Calculations on Ti3TaAl2C2 (titanium tantalum aluminum carbide) (P3m1, #156) with DFT (r2SCAN) yield a room-temperature resistivity of 20.4 uOhm cm.

With hybrid DFT (HSE06), we obtain for MoAuSe4 (molybdenum gold selenide) (P2/m, #10) a computed band-gap energy of 0.00 eV.

With hybrid DFT (HSE06), we obtain for NbIrAgPt (Pmmm) (on the lattice of NbIrRhPt) an electronic density of states near the Fermi level (within about 0.2 eV) of 0.723 states/eV per atom and an average vF of 3.954 10⁵ m/s.

With DFT-LDA, we obtain for Cs2NaAlF6 (cesium sodium aluminum fluoride) (Fm-3m, #225) a formation enthalpy of -3.40 eV atom⁻¹.

With WC, we obtain for Zn7HgS6Te2 (P3m1, #156) ((0001) biaxial strain, ε = +1%) a computed band-gap energy of 0.29 eV.

With PET-OMat-S+D3(BJ) (machine-learned potential), we obtain for AlGa4As4N (P1, #1) a formation enthalpy of -0.34 eV atom⁻¹.

With GAM, we obtain for RbO2Cl (C2/c, #15) a direction-averaged optical dielectric constant of 2.244 and a polarization-averaged long-wavelength refractive index of 1.498.

With LDA (VWN), we obtain for TiCr5 (C2/m) an electronic density of states near the Fermi level (within about 0.2 eV) of 0.667 states/eV per atom.

With DFT (r2SCAN), we obtain for MgGa2Te2Se2 (C2) a formation enthalpy of -0.76 eV atom⁻¹.

Calculations on SiH3Br (Cmc21) (at 2 GPa) with r2SCAN+D3(BJ) (remark: without LO-TO splitting) yield a top zone-centre optical mode of 2334 cm^-1.

With mBEEF, we obtain for HfZrVN3 (P3m1) (remark: not the ground state; doubtful) an atomic volume of 10.7 Å³/atom.

With DFT (r2SCAN), we obtain for Sc2HfCu intermetallic (P4/mmm, #123) a formation enthalpy of -0.10 eV atom⁻¹.